compound & symmetry & functional & result \\
\hline
Pt$_{3}$AuBi$_{8}$ & R$\bar{3}$ & r2SCAN+rVV10 & real part of the relative permittivity at 633 nm -3.1; imaginary part of the dielectric function at 633 nm 33 \\
ZrPd$_{5}$ & Cmmm & r2SCAN meta-GGA & mean Bader basin volume V$_{Bader}$ of Zr 12.2 Å3; mean Bader basin volume V$_{Bader}$ of Pd 16.4 Å3 \\
HfNb$_{2}$C$_{3}$ & P$\bar{3}$m1 & r2SCAN meta-GGA & D(E$_{F}$) 0.26 per eV per atom \\
RbTl$_{2}$Np$_{3}$O$_{12}$ & R$\bar{3}$m & r2SCAN shifted to the HSE06 gap + spin-orbit coupling & calculated absorption onset energy minus bandgap 0.31 eV; photon energy at which the direct absorption coefficient reaches 10 μm⁻¹ 3.00 eV; direct absorption coefficient at 589 nm 0.27 per μm; ideal solar conversion efficiency of a 0.5 micron thick PV cell without phonon-assisted absorption 15.7 % \\